| crystal | space group | case | functional | remark | result |
|---|---|---|---|---|---|
| Al5P3As2 | R3m | +3% biaxial strain in the (0001) plane | DFT-PBEsol | - | harmonic mean of the directional hole effective masses 0.288 m0; strain energy 19.81 meV atom⁻¹; average in-plane normal stress (+ tensile, − compressive) 4.791 GPa |
| ZnSnO2 | P21/m | - | PBE+D3(BJ) | - | harmonic mean of the directional hole effective masses 1.387 m0 |
| FeAsS | P21/c | - | rSCAN | doubtful | harmonic mean of the directional hole effective masses 1.429 m0 |
| Ti2SnPb3O9 | Cm | -1% [010] uniaxial strain | BLYP | doubtful: the cell may not be fully relaxed | harmonic mean of the directional hole effective masses 0.609 m0 |
| ScCsF4 | I-4m2 | - | DFT-PBEsol | doubtful | harmonic mean of the directional hole effective masses 5.001 m0 |
| InSc2YN4 | R-3m | uniaxially strained by -3.6% along [0001], zero transverse strain | optB88-vdW | - | harmonic mean of the directional hole effective masses 0.589 m0 |
| PbSi2C3 | Imm2 | +0.8% [010] uniaxial strain | PBEsol+D3(BJ) | - | harmonic mean of the directional hole effective masses 0.865 m0; strain energy 0.846 meV atom⁻¹; uniaxial stress (tension positive) 2.764 GPa |
| ZnTl2SiS4 | C2/m | at the lattice parameters of Tl2ZnTiS4 | DFT-PBE | - | harmonic mean of the directional hole effective masses 0.622 m0 |